DFT results

r²SCAN+D3(BJ) gives an ultrathin sheet of Li2PdBr6 (P-31m) (1 layer thick) a computed band gap of 1.54 eV.
TM gives NbCo3 (Pmmn) an electronic density of states near the Fermi level (within about 0.2 eV) of 0.970 states/eV per atom, a spin polarization near the Fermi level of -32.97 % and a highest spin moment of any atom of 0.812 μ_B.
PBEsol gives a neutral Br vacancy in CsMnBr3 (P63/mmc) (30-atom cell) (remark: not the ground state) a total spin magnetic moment of the cell of 29 μ_B and a highest spin moment of any atom of 4.344 μ_B.
r²SCAN+D3(BJ) gives an ultrathin sheet of ScBiTe3 (R3m) (2L) a computed minimum direct band gap of 0.409 eV.